DFT results

r²SCAN+rVV10 run on rhombohedral SnInSiSb (No. 160) finished: calculated energy band gap = 0.00 eV